Al4Ir2Mn, (0001)-oriented film, ~13 Å thick, indexed on the ordered crystal's axes; r2SCAN; net spin moment 0.45 μ_B/atom
(11-20) rhombohedral RuTaPb2O6 surface [R-3], slab thickness = 11.3 Å; r2SCAN; avg. NN distance r_NN 2.050 angstrom; slab thickness d between the centres of the outermost atoms 10.76 angstrom; separation of the closest pair of atoms 1.835 angstrom
(110) monoclinic Zn2Ag3F8 surface [C2/m], slab thickness = 11.1 Å; WC; E_vac − E_VBM 7.04 eV
MgCd2Zn3S6 [P31m], (10-10) surface, 5.9 Å film; PBEsol; electron affinity (EA) 3.69 eV
monoclinic Nb9Ta2 [C2/m], neutral Nb vacancy (site 4 of 5), 33-atom host supercell; rev-vdW-DF2; density of states within about 0.4 eV of the Fermi energy 1.349 states/eV per atom
orthorhombic Ir8La2Ca2As5P3 [Imm2]; r2SCAN; mean bond length at the As site for 4-fold coordination 2.486 angstrom
monoclinic Al5Cr [C2/c]; LDA; density of states within about 0.4 eV of the Fermi energy 0.371 states/eV per atom
rhombohedral Al3Cu2Ag3 [R3m], Hg-for-Al substitution (next to 9 Al and 3 Cu), substitution level 1/12; rMS-RPBEl; density of states within about 0.4 eV of the Fermi energy 0.277 states/eV per atom